Relaxed structures from a DFT study of these cases:
- a 2-atom Sb cluster on bare RuO2(110)
- a single Sb adatom on bare RuO2(110)
- a 3-atom Sb cluster on bare RuO2(110)
- a 4-atom Sb cluster on bare RuO2(110)
- a 5-atom Sb cluster on bare RuO2(110)
- a 6-atom Sb cluster on bare RuO2(110)

They can include metastable forms and reference structures, such as a clean host or a free molecule. Learned potentials proposed many of the starting structures, and made any amorphous part.

A slab (O72Ru36Sb, net moment 2.4 μB), relaxed in PBEsol with the first 36 atoms held:
109
Lattice="11.253 0 0 -4.1649 10.4539 0 0 0 27.3" pbc="T T F"
O 0 0 2
O 8.684 1.742 2
O 6.114 3.484 2
O 3.544 5.227 2
O 0.975 6.969 2
O -1.595 8.711 2
O 2.367 0.725 3.229
Ru 4.342 0.871 3.229
Ru 9.968 0.871 3.229
O 6.316 1.017 3.229
O -0.202 2.467 3.229
Ru 1.772 2.613 3.229
Ru 7.399 2.613 3.229
O 3.747 2.759 3.229
O 8.481 4.21 3.229
Ru -0.797 4.356 3.229
Ru 4.829 4.356 3.229
O 1.177 4.502 3.229
O 5.912 5.952 3.229
Ru 2.259 6.098 3.229
Ru 7.886 6.098 3.229
O -1.393 6.244 3.229
O 3.342 7.694 3.229
Ru -0.31 7.84 3.229
Ru 5.316 7.84 3.229
O 7.291 7.986 3.229
O 0.772 9.437 3.229
Ru -2.88 9.582 3.229
Ru 2.747 9.582 3.229
O 4.721 9.728 3.229
O 0 0 4.457
O 8.684 1.742 4.457
O 6.114 3.484 4.457
O 3.544 5.227 4.457
O 0.975 6.969 4.457
O -1.595 8.711 4.457
O 4.344 0.87 5.108
O 1.773 2.611 5.107
O -0.798 4.356 5.109
O 7.877 6.091 5.11
O 5.313 7.838 5.11
O 2.747 9.579 5.109
Ru 3.059 1.742 6.315
Ru 0.487 3.485 6.31
Ru 9.157 5.23 6.319
Ru 6.602 6.961 6.324
Ru 4.032 8.71 6.317
Ru 1.464 10.451 6.314
O 1.972 0.135 6.374
O 6.716 1.603 6.373
Ru 8.683 1.741 6.401
O -0.602 1.879 6.379
O 4.15 3.346 6.375
Ru 6.117 3.484 6.394
O 8.082 3.623 6.377
O 1.575 5.089 6.366
Ru 3.544 5.224 6.394
O 5.512 5.361 6.375
O -1 6.832 6.374
Ru 0.971 6.968 6.395
O 2.943 7.103 6.379
O 7.691 8.571 6.375
Ru -1.595 8.71 6.406
O 0.372 8.849 6.373
O 5.122 10.316 6.374
Ru -4.162 10.451 6.393
O 4.345 0.872 7.53
O 1.783 2.616 7.53
O -0.791 4.368 7.519
O 7.878 6.129 7.547
O 5.319 7.831 7.532
O 2.748 9.588 7.536
O 8.695 1.734 8.333
O 6.126 3.494 8.321
O 3.521 5.223 8.324
O 0.97 6.982 8.314
O -1.587 8.704 8.333
O -4.15 10.444 8.314
Ru 4.353 0.859 9.395
Ru 1.785 2.607 9.4
Ru -0.749 4.348 9.38
Ru 5.32 7.9 9.402
Ru 2.754 9.621 9.404
O 2.394 0.747 9.543
O -0.16 2.486 9.535
O 3.737 2.704 9.522
O 8.561 4.216 9.521
Ru 7.984 6.104 9.495
O 4.715 9.737 9.527
Ru 10.005 0.872 9.61
O 6.305 1.039 9.573
Ru 7.436 2.637 9.589
Ru 4.764 4.296 9.55
O 1.196 4.483 9.563
O 5.903 5.971 9.635
Ru 2.262 6.137 9.614
O -1.359 6.211 9.611
Ru -0.278 7.845 9.624
O 3.372 7.759 9.564
O 7.274 7.978 9.597
O 0.806 9.469 9.569
Ru -2.888 9.592 9.624
O 8.719 1.764 10.655
O 3.54 5.231 10.666
O -1.592 8.705 10.665
O 0.02 0.027 10.759
O 1.016 7.003 10.751
O 6.209 3.617 10.931
Sb 6.56 5.482 11.588

A slab (O72Ru36Sb, net moment 3.7 μB), relaxed in PBEsol with the first 36 atoms held:
109
Lattice="11.253 0 0 -4.1649 10.4539 0 0 0 27.3" pbc="T T F"
O 0 0 2
O 8.684 1.742 2
O 6.114 3.484 2
O 3.544 5.227 2
O 0.975 6.969 2
O -1.595 8.711 2
O 2.367 0.725 3.229
Ru 4.342 0.871 3.229
Ru 9.968 0.871 3.229
O 6.316 1.017 3.229
O -0.202 2.467 3.229
Ru 1.772 2.613 3.229
Ru 7.399 2.613 3.229
O 3.747 2.759 3.229
O 8.481 4.21 3.229
Ru -0.797 4.356 3.229
Ru 4.829 4.356 3.229
O 1.177 4.502 3.229
O 5.912 5.952 3.229
Ru 2.259 6.098 3.229
Ru 7.886 6.098 3.229
O -1.393 6.244 3.229
O 3.342 7.694 3.229
Ru -0.31 7.84 3.229
Ru 5.316 7.84 3.229
O 7.291 7.986 3.229
O 0.772 9.437 3.229
Ru -2.88 9.582 3.229
Ru 2.747 9.582 3.229
O 4.721 9.728 3.229
O 0 0 4.457
O 8.684 1.742 4.457
O 6.114 3.484 4.457
O 3.544 5.227 4.457
O 0.975 6.969 4.457
O -1.595 8.711 4.457
O 4.345 0.869 5.107
O 1.773 2.61 5.107
O -0.798 4.355 5.108
O 7.876 6.089 5.109
O 5.313 7.838 5.109
O 2.747 9.579 5.108
Ru 3.06 1.741 6.313
Ru 0.488 3.484 6.308
Ru 9.157 5.23 6.316
Ru 6.602 6.96 6.322
Ru 4.032 8.71 6.316
Ru 1.464 10.451 6.312
O 1.972 0.134 6.374
O 6.716 1.604 6.372
Ru 8.683 1.741 6.404
O -0.601 1.879 6.378
O 4.15 3.345 6.375
Ru 6.117 3.484 6.398
O 8.081 3.623 6.376
O 1.575 5.089 6.365
Ru 3.544 5.224 6.397
O 5.512 5.361 6.373
O -1 6.832 6.371
Ru 0.971 6.968 6.396
O 2.943 7.103 6.378
O 7.692 8.571 6.374
Ru -1.595 8.71 6.409
O 0.371 8.848 6.372
O 5.122 10.315 6.374
Ru -4.161 10.45 6.395
O 4.345 0.871 7.527
O 1.784 2.615 7.527
O -0.791 4.367 7.515
O 7.88 6.13 7.544
O 5.319 7.832 7.529
O 2.748 9.587 7.533
O 8.696 1.733 8.334
O 6.126 3.492 8.326
O 3.521 5.223 8.326
O 0.964 6.983 8.315
O -1.588 8.705 8.333
O -4.146 10.439 8.317
Ru 4.353 0.86 9.393
Ru 1.786 2.607 9.398
Ru -0.75 4.348 9.377
Ru 5.32 7.898 9.4
Ru 2.754 9.621 9.403
O 2.396 0.747 9.546
O -0.159 2.486 9.532
O 3.736 2.705 9.514
O 8.562 4.214 9.516
Ru 7.983 6.103 9.494
O 4.713 9.736 9.523
Ru 10.004 0.872 9.611
O 6.305 1.038 9.566
Ru 7.436 2.636 9.588
Ru 4.762 4.297 9.551
O 1.194 4.483 9.559
O 5.901 5.97 9.626
Ru 2.261 6.137 9.614
O -1.36 6.209 9.61
Ru -0.275 7.842 9.626
O 3.371 7.76 9.557
O 7.272 7.978 9.601
O 0.808 9.469 9.57
Ru -2.889 9.592 9.629
O 8.719 1.763 10.654
O 3.534 5.229 10.665
O -1.592 8.702 10.656
O 0.022 0.025 10.758
O 1.015 7.003 10.757
O 6.209 3.618 10.927
Sb 6.561 5.482 11.584

A slab (O72Ru36Sb, net moment 9.7 μB), relaxed in r2SCAN+rVV10 with the first 36 atoms held:
109
Lattice="11.253 0 0 -4.1649 10.4539 0 0 0 27.3" pbc="T T F"
O 0 0 2
O 8.684 1.742 2
O 6.114 3.484 2
O 3.544 5.227 2
O 0.975 6.969 2
O -1.595 8.711 2
O 2.367 0.725 3.229
Ru 4.342 0.871 3.229
Ru 9.968 0.871 3.229
O 6.316 1.017 3.229
O -0.202 2.467 3.229
Ru 1.772 2.613 3.229
Ru 7.399 2.613 3.229
O 3.747 2.759 3.229
O 8.481 4.21 3.229
Ru -0.797 4.356 3.229
Ru 4.829 4.356 3.229
O 1.177 4.502 3.229
O 5.912 5.952 3.229
Ru 2.259 6.098 3.229
Ru 7.886 6.098 3.229
O -1.393 6.244 3.229
O 3.342 7.694 3.229
Ru -0.31 7.84 3.229
Ru 5.316 7.84 3.229
O 7.291 7.986 3.229
O 0.772 9.437 3.229
Ru -2.88 9.582 3.229
Ru 2.747 9.582 3.229
O 4.721 9.728 3.229
O 0 0 4.457
O 8.684 1.742 4.457
O 6.114 3.484 4.457
O 3.544 5.227 4.457
O 0.975 6.969 4.457
O -1.595 8.711 4.457
O 4.346 0.872 5.101
O 1.773 2.61 5.101
O -0.8 4.355 5.102
O 7.877 6.091 5.101
O 5.312 7.837 5.104
O 2.749 9.583 5.104
Ru 3.06 1.743 6.327
Ru 0.487 3.486 6.322
Ru 9.151 5.229 6.331
Ru 6.606 6.956 6.338
Ru 4.034 8.711 6.33
Ru 1.464 10.452 6.327
O 1.98 0.144 6.377
O 6.712 1.593 6.385
Ru 8.685 1.74 6.417
O -0.591 1.885 6.388
O 4.138 3.34 6.384
Ru 6.113 3.483 6.424
O 8.085 3.629 6.389
O 1.566 5.084 6.37
Ru 3.541 5.229 6.406
O 5.515 5.37 6.386
O -1.006 6.821 6.371
Ru 0.969 6.97 6.413
O 2.945 7.117 6.383
O 7.685 8.561 6.372
Ru -1.595 8.708 6.418
O 0.378 8.858 6.376
O 5.12 10.304 6.384
Ru -4.159 10.449 6.414
O 4.345 0.872 7.565
O 1.779 2.616 7.566
O -0.789 4.37 7.551
O 7.882 6.131 7.577
O 5.322 7.827 7.57
O 2.748 9.585 7.574
O 6.111 3.491 8.346
O 3.516 5.237 8.34
O 0.962 6.981 8.342
O -4.139 10.435 8.342
O 8.7 1.727 8.354
O -1.592 8.695 8.351
Ru 4.353 0.855 9.418
Ru 1.781 2.607 9.421
Ru -0.762 4.345 9.401
Ru 5.318 7.896 9.426
Ru 2.75 9.612 9.431
O 8.543 4.199 9.547
Ru 7.964 6.093 9.538
O 2.397 0.738 9.61
O 6.313 1.039 9.642
O -0.167 2.484 9.597
Ru 7.447 2.617 9.604
O 3.741 2.719 9.579
Ru 4.738 4.313 9.563
O 1.184 4.484 9.619
O 3.356 7.75 9.639
O 0.793 9.465 9.626
O 4.722 9.732 9.586
Ru 10.009 0.866 9.665
O 5.881 5.97 9.732
Ru 2.241 6.132 9.683
O -1.364 6.211 9.685
Ru -0.301 7.846 9.683
O 7.28 7.971 9.666
Ru -2.867 9.574 9.679
O 8.74 1.738 10.748
O 0.04 0.005 10.802
O 3.486 5.231 10.763
O 0.983 6.998 10.821
O -1.586 8.707 10.814
O 6.197 3.624 10.926
Sb 6.569 5.439 11.652

A slab (O72Ru36Sb, net moment 6.3 μB), relaxed in RPBE with the first 36 atoms held:
109
Lattice="11.253 0 0 -4.1649 10.4539 0 0 0 27.3" pbc="T T F"
O 0 0 2
O 8.684 1.742 2
O 6.114 3.484 2
O 3.544 5.227 2
O 0.975 6.969 2
O -1.595 8.711 2
O 2.367 0.725 3.229
Ru 4.342 0.871 3.229
Ru 9.968 0.871 3.229
O 6.316 1.017 3.229
O -0.202 2.467 3.229
Ru 1.772 2.613 3.229
Ru 7.399 2.613 3.229
O 3.747 2.759 3.229
O 8.481 4.21 3.229
Ru -0.797 4.356 3.229
Ru 4.829 4.356 3.229
O 1.177 4.502 3.229
O 5.912 5.952 3.229
Ru 2.259 6.098 3.229
Ru 7.886 6.098 3.229
O -1.393 6.244 3.229
O 3.342 7.694 3.229
Ru -0.31 7.84 3.229
Ru 5.316 7.84 3.229
O 7.291 7.986 3.229
O 0.772 9.437 3.229
Ru -2.88 9.582 3.229
Ru 2.747 9.582 3.229
O 4.721 9.728 3.229
O 0 0 4.457
O 8.684 1.742 4.457
O 6.114 3.484 4.457
O 3.544 5.227 4.457
O 0.975 6.969 4.457
O -1.595 8.711 4.457
O 4.344 0.867 5.144
O 1.772 2.61 5.143
O -0.797 4.357 5.147
O 7.878 6.095 5.147
O 5.315 7.84 5.148
O 2.748 9.578 5.146
O 1.972 0.138 6.446
O 6.712 1.6 6.439
Ru 3.059 1.74 6.388
O -0.603 1.884 6.449
O 4.148 3.34 6.441
Ru 0.487 3.485 6.382
O 8.084 3.628 6.44
O 1.578 5.085 6.439
Ru 9.154 5.235 6.395
O 5.518 5.367 6.435
O -0.999 6.829 6.447
Ru 6.608 6.962 6.404
O 2.948 7.104 6.45
O 7.689 8.571 6.448
Ru 4.033 8.708 6.394
O 0.376 8.849 6.445
O 5.117 10.315 6.448
Ru 1.464 10.449 6.386
Ru 0.001 -0.001 6.474
Ru 8.679 1.744 6.481
Ru 6.117 3.486 6.463
Ru 3.549 5.222 6.473
Ru 0.975 6.966 6.477
Ru -1.595 8.71 6.487
O 4.344 0.868 7.647
O 1.782 2.613 7.648
O -0.793 4.369 7.634
O 7.875 6.128 7.673
O 5.318 7.824 7.658
O 2.746 9.585 7.658
O 6.126 3.508 8.426
O 3.546 5.219 8.448
O 0.984 6.972 8.443
O -4.163 10.45 8.442
O 8.681 1.742 8.454
O -1.59 8.703 8.452
Ru 4.35 0.855 9.541
Ru 1.783 2.603 9.55
Ru -0.756 4.35 9.523
Ru 5.323 7.893 9.557
Ru 2.748 9.617 9.558
O 2.391 0.741 9.714
O -0.167 2.486 9.714
O 3.74 2.702 9.676
O 8.554 4.213 9.69
Ru 4.788 4.286 9.732
O 1.191 4.479 9.737
Ru 7.97 6.101 9.687
O 3.371 7.753 9.747
O 0.797 9.46 9.745
O 4.71 9.735 9.688
Ru 9.988 0.876 9.789
O 6.297 1.04 9.752
Ru 7.412 2.649 9.764
Ru 2.272 6.12 9.801
O -1.363 6.213 9.771
Ru -0.289 7.841 9.792
O 7.273 7.979 9.778
Ru -2.884 9.585 9.802
O 5.897 5.971 9.911
O 0.007 0.028 10.949
O 8.698 1.761 10.862
O 3.531 5.193 10.882
O 1.017 6.983 10.939
O -1.593 8.703 10.901
O 6.208 3.612 11.217
Sb 6.631 5.477 11.884

A slab (O72Ru36Sb2, net moment 5.1 μB), relaxed in PBEsol with the first 36 atoms held:
110
Lattice="11.253 0 0 -4.1649 10.4539 0 0 0 27.3" pbc="T T F"
O 0 0 2
O 8.684 1.742 2
O 6.114 3.484 2
O 3.544 5.227 2
O 0.975 6.969 2
O -1.595 8.711 2
O 2.367 0.725 3.229
Ru 4.342 0.871 3.229
Ru 9.968 0.871 3.229
O 6.316 1.017 3.229
O -0.202 2.467 3.229
Ru 1.772 2.613 3.229
Ru 7.399 2.613 3.229
O 3.747 2.759 3.229
O 8.481 4.21 3.229
Ru -0.797 4.356 3.229
Ru 4.829 4.356 3.229
O 1.177 4.502 3.229
O 5.912 5.952 3.229
Ru 2.259 6.098 3.229
Ru 7.886 6.098 3.229
O -1.393 6.244 3.229
O 3.342 7.694 3.229
Ru -0.31 7.84 3.229
Ru 5.316 7.84 3.229
O 7.291 7.986 3.229
O 0.772 9.437 3.229
Ru -2.88 9.582 3.229
Ru 2.747 9.582 3.229
O 4.721 9.728 3.229
O 0 0 4.457
O 8.684 1.742 4.457
O 6.114 3.484 4.457
O 3.544 5.227 4.457
O 0.975 6.969 4.457
O -1.595 8.711 4.457
O 4.335 0.856 5.108
O 1.761 2.601 5.108
O -0.805 4.35 5.109
O 7.881 6.091 5.109
O 5.312 7.833 5.109
O 2.744 9.573 5.109
Ru 3.049 1.73 6.317
Ru 0.492 3.47 6.319
Ru 9.168 5.224 6.315
Ru 6.598 6.965 6.318
Ru 4.03 8.708 6.316
Ru 1.447 10.452 6.319
O 1.966 0.133 6.376
O 6.706 1.601 6.36
Ru 8.675 1.735 6.399
O -0.605 1.872 6.384
O 4.14 3.339 6.359
Ru 6.106 3.478 6.401
O 8.076 3.614 6.385
O 1.575 5.08 6.36
Ru 3.541 5.217 6.401
O 5.508 5.357 6.381
O -0.996 6.827 6.363
Ru 0.972 6.958 6.399
O 2.939 7.098 6.385
O 7.686 8.569 6.364
Ru -1.599 8.706 6.395
O 0.368 8.842 6.384
O 5.116 10.312 6.363
Ru 7.084 10.448 6.395
O 4.358 0.9 7.53
O 1.793 2.639 7.53
O -0.79 4.365 7.525
O 7.886 6.106 7.538
O 5.324 7.843 7.538
O 2.753 9.593 7.525
O 8.631 1.718 8.327
O 6.086 3.456 8.323
O 3.529 5.19 8.324
O 0.972 6.911 8.327
O -1.601 8.672 8.317
O 7.054 10.433 8.317
O 2.356 0.709 9.402
Ru -0.818 4.359 9.393
Ru 7.869 6.092 9.402
Ru 5.317 7.822 9.402
Ru 2.757 9.565 9.393
Ru 4.337 0.853 9.503
O -0.226 2.496 9.473
Ru 1.757 2.602 9.503
O 8.482 4.234 9.531
O 3.364 7.704 9.531
O 0.808 9.425 9.473
Ru -2.883 9.578 9.523
Ru 9.946 0.888 9.569
O 6.29 0.965 9.635
Ru 7.374 2.605 9.622
Ru 4.808 4.324 9.636
O 1.139 4.458 9.635
O 5.918 5.961 9.553
Ru 2.261 6.072 9.622
O -1.425 6.234 9.586
Ru -0.286 7.826 9.569
O 7.283 7.974 9.59
O 4.724 9.694 9.586
O 3.712 2.708 9.668
O 8.697 1.777 10.669
O 6.111 3.482 10.721
O 3.543 5.223 10.721
O 1.002 6.994 10.669
O 0.117 0.161 10.819
O -1.489 8.879 10.818
Sb 1.163 1.537 11.929
Sb -0.597 10.36 11.929

A slab (O72Ru36Sb2, net moment 3 μB), relaxed in PBEsol with the first 36 atoms held:
110
Lattice="11.253 0 0 -4.1649 10.4539 0 0 0 27.3" pbc="T T F"
O 0 0 2
O 8.684 1.742 2
O 6.114 3.484 2
O 3.544 5.227 2
O 0.975 6.969 2
O -1.595 8.711 2
O 2.367 0.725 3.229
Ru 4.342 0.871 3.229
Ru 9.968 0.871 3.229
O 6.316 1.017 3.229
O -0.202 2.467 3.229
Ru 1.772 2.613 3.229
Ru 7.399 2.613 3.229
O 3.747 2.759 3.229
O 8.481 4.21 3.229
Ru -0.797 4.356 3.229
Ru 4.829 4.356 3.229
O 1.177 4.502 3.229
O 5.912 5.952 3.229
Ru 2.259 6.098 3.229
Ru 7.886 6.098 3.229
O -1.393 6.244 3.229
O 3.342 7.694 3.229
Ru -0.31 7.84 3.229
Ru 5.316 7.84 3.229
O 7.291 7.986 3.229
O 0.772 9.437 3.229
Ru -2.88 9.582 3.229
Ru 2.747 9.582 3.229
O 4.721 9.728 3.229
O 0 0 4.457
O 8.684 1.742 4.457
O 6.114 3.484 4.457
O 3.544 5.227 4.457
O 0.975 6.969 4.457
O -1.595 8.711 4.457
O 4.347 0.878 5.111
O 1.778 2.62 5.11
O -0.793 4.364 5.107
O 7.891 6.106 5.108
O 5.322 7.848 5.108
O 2.751 9.59 5.111
Ru 5.621 0.01 6.32
Ru 3.069 1.74 6.32
Ru 0.488 3.491 6.311
Ru -2.078 5.233 6.314
Ru 6.605 6.976 6.314
Ru 4.037 8.715 6.311
Ru 0.005 0.008 6.399
O 1.973 0.141 6.365
O 6.716 1.61 6.38
Ru 8.686 1.752 6.401
O -0.599 1.886 6.364
O 4.15 3.35 6.38
Ru 6.118 3.49 6.392
O 8.085 3.63 6.365
O 1.583 5.096 6.384
Ru 3.552 5.233 6.402
O 5.519 5.37 6.364
O -0.989 6.839 6.381
Ru 0.98 6.976 6.399
O 2.949 7.11 6.365
O 7.694 8.582 6.381
Ru -1.591 8.717 6.404
O 0.375 8.854 6.366
O 5.123 10.326 6.384
O 1.769 2.611 7.513
O -0.801 4.358 7.534
O 7.89 6.105 7.53
O 5.319 7.837 7.534
O 2.745 9.579 7.514
O 4.33 0.85 7.554
O 0.017 0.026 8.32
O 8.72 1.773 8.328
O 6.127 3.505 8.313
O 3.559 5.274 8.329
O 0.993 6.995 8.321
O -1.578 8.737 8.327
Ru 1.773 2.637 9.373
Ru -0.801 4.379 9.402
Ru 7.901 6.122 9.389
Ru 5.337 7.846 9.403
Ru 2.766 9.594 9.375
Ru 4.358 0.903 9.5
O 6.351 1.008 9.475
O 3.721 2.787 9.475
O 1.158 4.494 9.527
O -1.395 6.246 9.543
O 7.291 7.985 9.544
O 4.719 9.708 9.53
O 2.383 0.786 9.586
Ru 9.984 0.879 9.61
O -0.179 2.514 9.564
Ru 7.402 2.631 9.586
O 8.487 4.258 9.573
Ru 4.842 4.36 9.587
O 5.952 5.974 9.577
Ru 2.261 6.117 9.61
O 3.375 7.735 9.565
Ru -0.287 7.87 9.62
O 0.82 9.478 9.588
Ru -2.863 9.615 9.619
O 8.685 1.754 10.65
O 3.551 5.228 10.649
O 11.246 -0.001 10.717
O 0.976 6.963 10.716
O -1.571 8.748 10.695
O 6.03 3.362 10.93
Sb 5.044 1.821 11.937
Sb 5.876 1.91 14.362

A slab (O72Ru36Sb2, net moment 8.9 μB), relaxed in r2SCAN+rVV10 with the first 36 atoms held:
110
Lattice="11.253 0 0 -4.1649 10.4539 0 0 0 27.3" pbc="T T F"
O 0 0 2
O 8.684 1.742 2
O 6.114 3.484 2
O 3.544 5.227 2
O 0.975 6.969 2
O -1.595 8.711 2
O 2.367 0.725 3.229
Ru 4.342 0.871 3.229
Ru 9.968 0.871 3.229
O 6.316 1.017 3.229
O -0.202 2.467 3.229
Ru 1.772 2.613 3.229
Ru 7.399 2.613 3.229
O 3.747 2.759 3.229
O 8.481 4.21 3.229
Ru -0.797 4.356 3.229
Ru 4.829 4.356 3.229
O 1.177 4.502 3.229
O 5.912 5.952 3.229
Ru 2.259 6.098 3.229
Ru 7.886 6.098 3.229
O -1.393 6.244 3.229
O 3.342 7.694 3.229
Ru -0.31 7.84 3.229
Ru 5.316 7.84 3.229
O 7.291 7.986 3.229
O 0.772 9.437 3.229
Ru -2.88 9.582 3.229
Ru 2.747 9.582 3.229
O 4.721 9.728 3.229
O 0 0 4.457
O 8.684 1.742 4.457
O 6.114 3.484 4.457
O 3.544 5.227 4.457
O 0.975 6.969 4.457
O -1.595 8.711 4.457
O 4.335 0.859 5.099
O 1.763 2.603 5.099
O -0.804 4.35 5.1
O 7.88 6.091 5.101
O 5.311 7.832 5.101
O 2.744 9.574 5.1
Ru 5.606 -0.001 6.332
Ru 3.045 1.725 6.335
Ru 0.495 3.465 6.332
Ru 9.171 5.224 6.325
Ru 6.598 6.964 6.327
Ru 4.029 8.71 6.325
O 1.968 0.137 6.385
O 6.699 1.593 6.366
Ru 8.672 1.738 6.417
O -0.603 1.882 6.395
O 4.132 3.328 6.36
Ru 6.103 3.477 6.422
O 8.081 3.628 6.394
O 1.571 5.069 6.366
Ru 3.541 5.214 6.422
O 5.515 5.368 6.388
O -0.998 6.814 6.372
Ru 0.975 6.957 6.417
O 2.95 7.107 6.394
O 7.678 8.557 6.372
Ru -1.6 8.701 6.414
O 0.376 8.848 6.395
O 5.105 10.306 6.372
Ru 7.081 10.445 6.414
O 4.364 0.904 7.561
O 1.795 2.646 7.561
O -0.784 4.37 7.56
O 7.888 6.105 7.572
O 5.322 7.845 7.572
O 2.755 9.601 7.559
O -1.611 8.668 8.336
O 7.054 10.423 8.336
O 8.628 1.728 8.352
O 6.075 3.458 8.351
O 3.534 5.181 8.351
O 0.982 6.912 8.352
O 2.359 0.712 9.404
Ru -0.811 4.361 9.412
Ru 7.876 6.099 9.423
Ru 5.321 7.831 9.423
Ru 2.757 9.572 9.412
Ru 4.337 0.856 9.539
O -0.235 2.489 9.511
Ru 1.76 2.603 9.539
O 0.805 9.414 9.511
Ru -2.878 9.584 9.546
Ru 9.933 0.898 9.602
O 8.478 4.238 9.599
O 5.918 5.962 9.621
O -1.411 6.245 9.649
O 3.37 7.702 9.599
Ru -0.272 7.817 9.602
O 4.729 9.711 9.649
O 6.293 0.98 9.711
Ru 7.366 2.617 9.692
O 3.721 2.721 9.73
Ru 4.813 4.331 9.697
O 1.152 4.466 9.71
Ru 2.275 6.068 9.692
O 7.289 7.984 9.684
O 8.668 1.798 10.764
O 6.103 3.494 10.829
O 3.558 5.22 10.829
O 1.032 6.975 10.764
O 0.113 0.164 10.869
O -1.484 8.876 10.869
Sb 1.151 1.523 11.978
Sb -0.605 10.344 11.978

A slab (O72Ru36Sb2, net moment 6.8 μB), relaxed in RPBE with the first 36 atoms held:
110
Lattice="11.253 0 0 -4.1649 10.4539 0 0 0 27.3" pbc="T T F"
O 0 0 2
O 8.684 1.742 2
O 6.114 3.484 2
O 3.544 5.227 2
O 0.975 6.969 2
O -1.595 8.711 2
O 2.367 0.725 3.229
Ru 4.342 0.871 3.229
Ru 9.968 0.871 3.229
O 6.316 1.017 3.229
O -0.202 2.467 3.229
Ru 1.772 2.613 3.229
Ru 7.399 2.613 3.229
O 3.747 2.759 3.229
O 8.481 4.21 3.229
Ru -0.797 4.356 3.229
Ru 4.829 4.356 3.229
O 1.177 4.502 3.229
O 5.912 5.952 3.229
Ru 2.259 6.098 3.229
Ru 7.886 6.098 3.229
O -1.393 6.244 3.229
O 3.342 7.694 3.229
Ru -0.31 7.84 3.229
Ru 5.316 7.84 3.229
O 7.291 7.986 3.229
O 0.772 9.437 3.229
Ru -2.88 9.582 3.229
Ru 2.747 9.582 3.229
O 4.721 9.728 3.229
O 0 0 4.457
O 8.684 1.742 4.457
O 6.114 3.484 4.457
O 3.544 5.227 4.457
O 0.975 6.969 4.457
O -1.595 8.711 4.457
O 4.332 0.854 5.146
O 1.76 2.598 5.146
O -0.806 4.346 5.148
O 7.879 6.089 5.146
O 5.311 7.831 5.146
O 2.741 9.571 5.148
Ru 5.607 0 6.399
O 6.704 1.597 6.427
Ru 3.049 1.73 6.402
O 4.136 3.334 6.422
Ru 0.495 3.466 6.399
O 1.573 5.076 6.427
Ru 9.168 5.222 6.391
O -0.999 6.822 6.428
Ru 6.597 6.963 6.394
O 7.682 8.563 6.427
Ru 4.028 8.706 6.391
O 5.113 10.308 6.428
O 1.968 0.135 6.451
Ru 8.674 1.734 6.474
O -0.603 1.874 6.459
Ru 6.104 3.476 6.478
O 8.077 3.616 6.461
Ru 3.541 5.214 6.478
O 5.51 5.36 6.454
Ru 0.971 6.957 6.475
O 2.941 7.099 6.462
Ru -1.6 8.704 6.467
O 0.37 8.844 6.459
Ru 7.083 10.446 6.467
O -0.788 4.367 7.647
O 2.753 9.595 7.646
O 4.36 0.905 7.655
O 1.797 2.643 7.655
O 7.887 6.108 7.663
O 5.326 7.845 7.663
O 8.63 1.703 8.448
O 6.071 3.445 8.444
O 3.524 5.172 8.444
O 0.958 6.905 8.448
O -1.616 8.666 8.43
O 7.055 10.417 8.43
Ru -0.823 4.351 9.543
Ru 2.752 9.556 9.543
O 2.35 0.7 9.579
O -0.233 2.481 9.632
Ru 7.862 6.085 9.556
Ru 5.313 7.813 9.556
O 0.797 9.413 9.632
Ru 4.327 0.839 9.687
Ru 9.946 0.875 9.738
Ru 1.749 2.587 9.687
O 8.473 4.222 9.691
O 5.91 5.95 9.729
O 3.357 7.692 9.69
Ru -0.298 7.821 9.738
Ru -2.886 9.572 9.695
O 6.285 0.957 9.827
Ru 7.364 2.599 9.795
Ru 4.802 4.315 9.826
O 1.133 4.451 9.827
Ru 2.26 6.061 9.795
O -1.434 6.23 9.777
O 7.279 7.969 9.801
O 4.724 9.685 9.777
O 3.706 2.699 9.877
O 8.687 1.763 10.867
O 0.993 6.98 10.867
O 6.109 3.482 10.951
O 3.544 5.221 10.951
O 0.107 0.142 11.06
O -1.502 8.863 11.06
Sb 1.147 1.543 12.196
Sb -0.585 10.347 12.196
